According to r2SCAN+U, Li2VO2Cl (space group C2/m) has a net moment of 0.00 μB per atom.
According to DFT (r2SCAN), Al4Mg3N6 (space group No. 164) has a net moment of 0.00 μB per atom.
According to DFT (r2SCAN), CrCoO3 (space group No. 161) has a net moment of 0.60 μB per atom.
At the DFT (r2SCAN) level, AlGaBaO4 (space group No. 4) shows a net moment of 0.00 μB per atom.
At the DFT (r2SCAN) level, Sn2InNaSb4 (space group No. 82) shows a net moment of 0.00 μB per atom.
According to DFT (r2SCAN), zinc cyanamide (space group No. 122) has a net moment of 0.00 μB per atom.
According to r2SCAN+rVV10, GeSb2O5 (space group Cmc21) has a net moment of 0.00 μB per atom.
According to DFT (r2SCAN), Al7Ir8Mg (space group No. 221) has a net moment of 0.00 μB per atom.
At the r2SCAN+rVV10 level, RhBiTe (space group No. 198) shows a net moment of 0.00 μB per atom.
According to DFT (PBEsol), Hf2NH (space group P-3m1) has a net moment of 0.00 μB per atom.
At the DFT (r2SCAN) level, rhombohedral Al8Mn5 shows a net moment of 0.00 μB per atom.
At the hybrid DFT (HSE06) level, PtGe3O8 (space group No. 65) shows a net moment of 0.00 μB per atom.
At the DFT (r2SCAN) level, Sn6GeAs7 (space group R-3) shows a net moment of 0.00 μB per atom.
At the r2SCAN+rVV10 level, Si2B6As (space group Ccce) shows a net moment of 0.00 μB per atom.
At the DFT (r2SCAN) level, TiScLaBaO6 (space group No. 146) shows a net moment of 0.00 μB per atom.
According to DFT (r2SCAN), YSm5N4 (space group No. 13) (remark: 4f moments left out; the magnetic order is undecided) has a net moment of 0.00 μB per atom.
At the DFT (r2SCAN) level, TaHf3N4 (space group No. 221) shows a net moment of 0.00 μB per atom.
At the DFT (r2SCAN) level, K2CuAuS4 (space group Amm2) shows a net moment of 0.00 μB per atom.
According to r2SCAN+rVV10, SrZnI4 (space group Pnma) has a net moment of 0.00 μB per atom.
According to r2SCAN+rVV10, Bi3In5 (space group No. 140) has a net moment of 0.00 μB per atom.
At the r2SCAN+U level, VSrF5 (space group No. 14) (remark: the magnetic order is undecided) shows a net moment of 0.00 μB per atom.
At the hybrid DFT (HSE06) level, half-Heusler SnIrTa shows a net moment of 0.00 μB per atom.
At the DFT (r2SCAN) level, Mo2Zr3Ge3 (space group No. 193) shows a net moment of 0.00 μB per atom.
According to DFT (r2SCAN), AlY4S3 (space group No. 221) has a net moment of 0.00 μB per atom.
According to r2SCAN+D4, GaSiSe (space group P-3m1) has a net moment of 0.00 μB per atom.
According to r2SCAN+rVV10, strontium aluminate (space group No. 5) has a net moment of 0.00 μB per atom.
According to DFT (r2SCAN), TcMo4SiB2 (space group No. 38) has a net moment of 0.00 μB per atom.
At the DFT (r2SCAN) level, Cu3Ni5Mn2Gd2 (space group No. 160) shows a net moment of 0.39 μB per atom.
According to r2SCAN+rVV10, lithium thiogallate (space group No. 122) has a net moment of 0.00 μB per atom.
At the DFT (r2SCAN) level, Ga2BeHf (space group No. 123) shows a net moment of 0.00 μB per atom.
At the r2SCAN+U level, V2W3O14 (space group P21/c) shows a net moment of 0.00 μB per atom.
At the DFT (PBEsol) level, TaNa2N2 (space group No. 164) shows a net moment of 0.00 μB per atom.